First-principles data

Calculations on Pb substituting for Tl (site 1 of 2) in KTl (P63/mmc) (1 in 16) with r2SCAN+rVV10 (remark: doubtful) yield a M_tot per cell of 0.000 μB and a largest atomic spin magnetic moment of 0.114 μB.